{"compound": "Hg5SnS6", "space_group": "P2/m, No. 10", "method": "DFT (r2SCAN)", "average of the 6 shortest interatomic distances from the Hg site [Å]": 2.792}
{"compound": "Sn3Pb2HgTe5Se", "space_group": "Cm, No. 8", "method": "DFT (r2SCAN)", "average of the 6 shortest interatomic distances from the Hg site [Å]": 3.203}